When Al on Ir's site at the coherent twin boundary on (111) in Ir (Fm-3m) is calculated with PBEsol on r2SCAN geometries (remark: not checked against measurements; the reference site may not be converged), the segregation energy at the site closest to the fault plane (negative = bound) is -0.135 eV and the minimum segregation energy among sites near the fault, negative if attractive is -0.114 eV.

We ran PBEsol on rescaled r2SCAN geometries (VASP) on interstitial He at the intrinsic stacking fault on (111) in SiC (F-43m) (charge 0) (remark: not checked against measurements) and found that its segregation energy at the lowest-energy site in the fault (negative = bound) is -0.538 eV.

When substitutional Sn at a top-layer Si site of the Si-terminated IrSi(011) surface (axes b < a < c) is calculated with rev-vdW-DF2 (remark: this method missed its lab check on pure metals; reference state: a whole plane shifted sideways, so it may depend on the slab's size), the E_seg (vs. equivalent site 4.5 Å deep, negative when this site is preferred) is -1.26 eV.

We ran PBEsol on rescaled r2SCAN geometries (VASP) on Al solute atom at an In lattice site, coherent TB on (111), in indium phosphide (F-43m) (a rotation twin, charge 0) (remark: not checked against measurements) and found that its segregation energy at the site closest to the fault plane (negative = bound) is 0.013 eV and its minimum segregation energy among sites near the fault, negative if attractive is -0.005 eV.

We ran HSE06 on r2SCAN geometries on Ca on Zn's site at the coherent twin boundary on (111) in ZnTe (F-43m) (a rotation twin, charge 0) (remark: not checked against measurements) and found that its segregation energy at the site closest to the fault plane (negative = bound) is -0.031 eV and its minimum segregation energy among sites near the fault, negative if attractive is -0.057 eV.

We ran PBEsol on r2SCAN geometries on interstitial H at the coherent twin boundary on (10-11) in Ru (P63/mmc) (remark: not checked against measurements) and found that its segregation energy at the lowest-energy site in the fault (negative = bound) is -0.063 eV.

We ran r²SCAN on Te on Sb's site at the coherent twin boundary on (111) in GaSb (F-43m) (a rotation twin, charge +1) (remark: not checked against measurements) and found that its dopant segregation energy at the site closest to the fault plane, taken from the side of the polar fault with the lower dopant energy, negative values meaning segregation is favored is -0.022 eV.

When antimony on a nitrogen site at an I1-type (0001) stacking fault in indium nitride (P63mc) (charge 0) is calculated with r²SCAN (remark: not checked against measurements), the segregation energy at the site closest to the fault plane (negative = bound) is -0.112 eV and the Δγ per 1% of sites (dilute random solution estimate) is -1.2 mJ/m².